First-principles data

crystal & space group & case & method & remark & formation enthalpy [eV] \\
\hline
K$_2$AgVS$_4$ & C2/c, #15 & neutral antisite K on the Ag sublattice (K$_{Ag}$), relative to the pure elements, supercell of 32 atoms & LDA & doubtful: it includes the strain energy of another functional's geometry & -1.5 \\